Calculations on the calcium gold germanide CaAu6Ge2 in P6/mmm with DFT-r2SCAN yield a magnetic moment of 0.0 μ_B/atom.
With DFT-r2SCAN, we obtain for the erbium copper sulfide Er4CuS3 in Cmmm a formation energy of -1.7 eV atom⁻¹.